With r2SCAN, we obtain for the Ga vacancy at the Ga core of the vacancy-type Frank partial dislocation in GaAs (gallium monoarsenide) (space group F-43m, No. 216) (Burgers vector b = 1/3⟨111⟩, dislocation line ∥ ⟨110⟩, stacking fault plane (111), most stable core found, defect spacing along the line 16.0 Å) (remark: not checked against measurements) a bulk defect level (+1/-1) above E<sub>v</sub> of 0.19 eV, a bulk defect level (-1/-2) above E<sub>v</sub> of 0.30 eV and a bulk defect level (-2/-3) above E<sub>v</sub> of 0.53 eV.

With r2SCAN, we obtain for Be on an interstitial site at the 90° Lomer dislocation in Si (elemental silicon) (space group Fd-3m, No. 227) (Burgers vector 1/2⟨110⟩, line along ⟨110⟩, glide plane (001), core structure: 5/7 ring, one defect per 15.4 Å of line) (remark: not checked against measurements; the crystal between the cell's cores is strongly sheared) a bulk defect level (+2/+1) above E<sub>v</sub> of 0.14 eV and a bulk defect level (+1/0) above E<sub>v</sub> of 0.55 eV.